| crystal | functional | remark | single-path rate of adatom descent at the step via the hopping mechanism at 25 °C [s⁻¹] | single-path rate of adatom descent at the step via the hopping mechanism at 100 °C [s⁻¹] | single-path rate of adatom descent at the step via the hopping mechanism at 250 °C [s⁻¹] | single-path rate of adatom descent at the step via the hopping mechanism at 400 °C [s⁻¹] |
|---|---|---|---|---|---|---|
| a single Cu adatom at a B step (with a triangular microfacet), with Mg in every second site of its edge, of Cu(111) | transition-state theory on RPBE with r2SCAN+rVV10's prefactor | the same calculation in r2SCAN+rVV10 missed its lab check on barriers; the adatom is metastable, as it's lower once it enters or rearranges the surface; the added element's arrangement is assumed | 43000 | 1.9e+06 | 1.5e+08 | 1.6e+09 |
| one adsorbed Ir atom at a B-type step (triangular microfacet) of Ir(111) with an alternating Ir–W step edge | transition-state theory on RPBE with r2SCAN+rVV10's prefactor | the same calculation in r2SCAN+rVV10 missed its lab check on barriers; the added element's arrangement is assumed | 5.7e+06 | 7.2e+07 | 1.3e+09 | 6.4e+09 |